DFT results

Compound, System, Method, Remark, Result
aqueous reaction H3PO4 + Y(OH)2(OYF(OH)(H2O))(H2O) → YF(OH)(OP(O)(OH)2)(H2O) + Y(OH)3(H2O), "undissociated species, c = 1 mol/L, pure H2O as implicit solvent only", ωB97M-V/SMD//B3LYP-D4, checked against only a few measurements, Gibbs free energy of reaction at 25 °C -34.1 kJ/mol; ΔE_rxn (electronic) -35.7 kJ/mol
the aqueous reaction H2O2 + SiH2(SiH3)2 → H2O + SiH2(SiH3)(OSiH3), "undissociated molecules at 1 mol/L in pure water, no explicit solvent", PBE0-D3(BJ)/SMD//B3LYP-D4, checked against only a few measurements, Gibbs free energy of reaction at 25 °C -463.2 kJ/mol
formation of H2O and Ge(OH)(GeH3)(SiH3)(OSiH3) from H2O2 and Ge(OH)(GeH3)(SiH3)2 in aqueous solution, "undissociated species, c = 1 mol/L, pure H2O as implicit solvent only", PBE0-D3(BJ)/SMD//B3LYP-D4, checked against only a few measurements, Gibbs free energy of reaction at 25 °C -420.6 kJ/mol
transformation of Si(OH)(NH2)3 plus H3PO4 into NH3 plus Si(OH)(NH2)2(OP(O)(OH)2) under aqueous conditions, "undissociated species, c = 1 mol/L, pure H2O as implicit solvent only", ωB97M-V/C-PCM//B3LYP-D4, checked against only a few measurements, Gibbs free energy of reaction at 25 °C -68.4 kJ/mol
the aqueous reaction H2O + SiH2(OH)(SiH3) → SiH2(OH)2 + SiH4, "undissociated molecules at 1 mol/L in pure water, no explicit solvent", DLPNO-CCSD(T)/CBS//B3LYP-D4 plus ωB97M-V/SMD solvation, checked against only a few measurements, Gibbs free energy of reaction at 25 °C -114.3 kJ/mol
the aqueous reaction H3PO4 + Y(OH)2(OSi(OH)3)(H2O) → Y(OH)2(OP(O)(OH)2)(H2O) + Si(OH)4, "undissociated molecules at 1 mol/L in pure water, no explicit solvent", DLPNO-CCSD(T)/CBS//B3LYP-D4 plus ωB97M-V/SMD solvation, checked against only a few measurements, Gibbs free energy of reaction at 25 °C -51.8 kJ/mol
the aqueous reaction HOOCCOOH + Zn(OH)(OIn(OH)2(H2O))(H2O)2 → Zn(OH)(OC(O)(C(O)(OH)))(H2O)2 + In(OH)3(H2O), "undissociated molecules at 1 mol/L in pure water, no explicit solvent", r²SCAN-D4/SMD//B3LYP-D4, checked against only a few measurements, Gibbs free energy of reaction at 25 °C -7.5 kJ/mol
formation of NH3 and Hf(OH)4 from H2O and Hf(OH)3(NH2) in aqueous solution, "undissociated species, c = 1 mol/L, pure H2O as implicit solvent only", ωB97M-V/C-PCM//B3LYP-D4, checked against only a few measurements, Gibbs free energy of reaction at 25 °C -97.4 kJ/mol
aqueous HF + As(OH)2(OAs(OH)2) reaction that gives AsF(OH)2 + As(OH)3, "undissociated species, c = 1 mol/L, pure H2O as implicit solvent only", DLPNO-CCSD(T)/CBS//B3LYP-D4 plus ωB97M-V/SMD solvation, checked against only a few measurements; the continuum hydrates HF too weakly, Gibbs free energy of reaction at 25 °C -33.0 kJ/mol
aqueous reaction H2SO4 + Al(OH)2(NHAl(OH)2(H2O))(H2O) → S(O)2(OH)(OAl(OH)2(H2O)) + Al(OH)2(NH2)(H2O), "undissociated species, c = 1 mol/L, pure H2O as implicit solvent only", ωB97M-V/SMD//B3LYP-D4, checked against only a few measurements, Gibbs free energy of reaction at 25 °C -90.0 kJ/mol; ΔE_rxn (electronic) -88.3 kJ/mol
formation of SiH(OH)(GeH3)2 and SiH4 from H2O and SiH(GeH3)2(SiH3) in aqueous solution, "undissociated species, c = 1 mol/L, pure H2O as implicit solvent only", ωB97M-V/C-PCM//B3LYP-D4, checked against only a few measurements, Gibbs free energy of reaction at 25 °C -68.2 kJ/mol
aqueous reaction H2O + H9N3O2Si3 (SMILES O[Si]1(O)N[SiH2]N[SiH2]N1) → Si(OH)3(NHSiH2NHSiH2NH2), "undissociated species, c = 1 mol/L, pure H2O as implicit solvent only", DLPNO-CCSD(T)/CBS//B3LYP-D4 plus ωB97M-V/SMD solvation, checked against only a few measurements, Gibbs free energy of reaction at 25 °C -25.2 kJ/mol
aqueous reaction H2O + H6O9Si3 (SMILES O[Si]1(O)O[Si](O)(O)O[Si](O)(O)O1) → Si(OH)3(OSi(OH)2(OSi(OH)3)), "undissociated species, c = 1 mol/L, pure H2O as implicit solvent only", ωB97M-V/SMD//B3LYP-D4, checked against only a few measurements, Gibbs free energy of reaction at 25 °C 20.5 kJ/mol; ΔE_rxn (electronic) -15.9 kJ/mol
aqueous H2O + Hf(NH2)3(NHHf(NH2)3) reaction that gives Hf(NH2)4 + Hf(OH)(NH2)3, "undissociated species, c = 1 mol/L, pure H2O as implicit solvent only", ωB97M-V/SMD//B3LYP-D4, checked against only a few measurements, Gibbs free energy of reaction at 25 °C -55.7 kJ/mol; ΔE_rxn (electronic) -48.3 kJ/mol
formation of CH3COOH and GeH(OH)2(GeH3) from CH3C(O)OOH and GeH2(OH)(GeH3) in aqueous solution, "undissociated species, c = 1 mol/L, pure H2O as implicit solvent only", LC-ωPBE-D3(BJ)/SMD//B3LYP-D4, checked against only a few measurements, Gibbs free energy of reaction at 25 °C -383.3 kJ/mol
formation of CH3COOH and SiF2(OH)(OSiH3) from CH3C(O)OOH and SiF2(OH)(SiH3) in aqueous solution, "undissociated species, c = 1 mol/L, pure H2O as implicit solvent only", DLPNO-CCSD(T)/CBS//B3LYP-D4 plus ωB97M-V/SMD solvation, checked against only a few measurements, Gibbs free energy of reaction at 25 °C -551.8 kJ/mol
aqueous H2O + Ta(O)(OH)2(NHTa(O)(OH)2) reaction that gives Ta(O)(OH)2(NH2) + Ta(O)(OH)3, "undissociated species, c = 1 mol/L, pure H2O as implicit solvent only", ωB97M-V/C-PCM//B3LYP-D4, checked against only a few measurements, Gibbs free energy of reaction at 25 °C -30.7 kJ/mol
the aqueous reaction HF + SiH(NH2)2(NHSiH3) → SiH3(NH2) + SiHF(NH2)2, "undissociated molecules at 1 mol/L in pure water, no explicit solvent", DLPNO-CCSD(T)/CBS//B3LYP-D4 plus ωB97M-V/SMD solvation, checked against only a few measurements; the continuum hydrates HF too weakly, Gibbs free energy of reaction at 25 °C -81.4 kJ/mol
aqueous exchange reaction with reactants H2SO4 + Sn(OH)3(OSn(OH)3) and products Sn(OH)3(OS(O)2(OH)) + Sn(OH)4, "undissociated species, c = 1 mol/L, pure H2O as implicit solvent only", PBE0-D3(BJ)/SMD//B3LYP-D4, checked against only a few measurements, Gibbs free energy of reaction at 25 °C -23.7 kJ/mol
formation of H2O and SiF2(OH)(SiH3) from SiHF2(SiH3) and H2O2 in aqueous solution, "undissociated species, c = 1 mol/L, pure H2O as implicit solvent only", DLPNO-CCSD(T)/CBS//B3LYP-D4 plus ωB97M-V/SMD solvation, checked against only a few measurements, Gibbs free energy of reaction at 25 °C -466.6 kJ/mol
the aqueous reaction H2O + Si(OH)3(NHSiH3) → SiH3(NH2) + Si(OH)4, "undissociated molecules at 1 mol/L in pure water, no explicit solvent", ωB97M-V/SMD//B3LYP-D4, checked against only a few measurements, Gibbs free energy of reaction at 25 °C -37.4 kJ/mol; ΔE_rxn (electronic) -22.4 kJ/mol
formation of H2O and Si(OH)(PH2)(SiH3)(OSiH3) from H2O2 and Si(OH)(PH2)(SiH3)2 in aqueous solution, "undissociated species, c = 1 mol/L, pure H2O as implicit solvent only", ωB97M-V/SMD//B3LYP-D4, checked against only a few measurements, Gibbs free energy of reaction at 25 °C -525.3 kJ/mol; ΔE_rxn (electronic) -541.1 kJ/mol
the aqueous reaction HF + In(OH)2(PH2)(H2O) → PH3 + InF(OH)2(H2O), "undissociated molecules at 1 mol/L in pure water, no explicit solvent", DLPNO-CCSD(T)/CBS//B3LYP-D4 plus ωB97M-V/SMD solvation, checked against only a few measurements; the continuum hydrates HF too weakly, Gibbs free energy of reaction at 25 °C -17.1 kJ/mol
formation of H2O and GeF3(OH) from H2O2 and GeHF3 in aqueous solution, "undissociated species, c = 1 mol/L, pure H2O as implicit solvent only", PBE0-D3(BJ)/SMD//B3LYP-D4, checked against only a few measurements, Gibbs free energy of reaction at 25 °C -346.3 kJ/mol